Simulation summary

| Crystal | Symmetry | Theory | Result |
|---|---|---|---|
| MgNi2TeO6 | P21/c | r2SCAN+U | electrons per atom (filled shells, Ni 3d) 8.2; band centre from the valence band top (filled shells, Ni 3d) -2.51 eV; electrons per atom (filled shells, Te 5s) 0.7; band centre from the valence band top (filled shells, Te 5s) -9.67 eV; electrons per atom (filled shells, Te 5p) 1.2; band centre from the valence band top (filled shells, Te 5p) -5.70 eV |
| SrCdGeS4 | Ama2 | r2SCAN+rVV10 | electrons per atom (filled shells, Cd 4d) 10; band centre from the valence band top (filled shells, Cd 4d) -7.61 eV; electrons per atom (filled shells, Ge 4s) 1.2; band centre from the valence band top (filled shells, Ge 4s) -9.83 eV; electrons per atom (filled shells, Ge 4p) 2.2; electrons per atom (filled shells, S 3p) 4.9 |
| AgNb2F11 | Ibam | r2SCAN meta-GGA | electrons per atom (filled shells, Ag 4d) 9.9; band centre from the valence band top (filled shells, Ag 4d) -0.29 eV; electrons per atom (filled shells, Nb 4d) 2.1; band centre from the valence band top (filled shells, Nb 4d) -6.10 eV; electrons per atom (filled shells, F 2p) 5.5; band centre from the valence band top (filled shells, F 2p) -4.39 eV |
| Ba2Au7Sb | P-4m2 | r2SCAN meta-GGA | electrons per atom (filled shells, Ba 5p) 6.0; band centre from the Fermi level (filled shells, Ba 5p) -13.64 eV; electrons per atom (filled shells, Au 5d) 9.8; band centre from the Fermi level (filled shells, Au 5d) -4.20 eV; electrons per atom (filled shells, Sb 5s) 1.8; band centre from the Fermi level (filled shells, Sb 5s) -9.33 eV |